Computed values

When monoclinic CsRbCoCl₄ (P2₁/m, monoclinic) is calculated with r2SCAN+U+rVV10, the nearest neighbours (Co–Cl) is 2.25 Å, the nearest neighbours (Rb–Cl) is 3.24 Å and the nearest neighbours (Cs–Cl) is 3.46 Å.
When monoclinic Ag₂PbGaF₈ (P2/m, monoclinic) is calculated with r2SCAN, the electron density of states mass is 17 m_e, the effective density of conduction states at 300 K is 1.7e+21 per cm³, the distance to the next conduction band of its spin is 2.93 eV, the hole mass is 18 m_e, the hole density of states mass is 13 m_e and the effective density of valence states at 300 K is 1.2e+21 per cm³.